First-principles data

## tetragonal titanium iridium silicide Ti2IrSi2 (space group P4/mbm)
PBEsol results
remark: doubtful
phonon-induced electrical resistivity parallel to the basal plane at 300 K: 151.3 uOhm cm
ρph(300 K) along c: 47.55 uOhm cm
electron-phonon coupling strength λ: 0.329
mean free path of electrons at 300 K: 3.309 nm

## K (space group Im-3m), +2% biaxial strain in the (001) plane, other dimensions held
PBEsol results
phonon-induced electrical resistivity parallel to the basal plane at 300 K: 7.474 uOhm cm
ρph(300 K) along c: 7.574 uOhm cm
electron-phonon coupling strength λ: 0.156
mean free path of electrons at 300 K: 30.07 nm
experiment: unstrained K (Im-3m): resistivity 7.19 μΩ cm (electrical conductivity), resistivity 6.15 μΩ cm (273 K), electron–phonon coupling constant 0.13 (empirical, from tunnelling, Tc and specific heat)

## rhombohedral Ba4N2BrI (space group R-3m)
r2SCANh results
V/N: 31 Å³ per atom

## rhombohedral ordered In0.5Al0.5Te (space group R-3m)
PBEsol results
θD from elastic constants: 189.8 K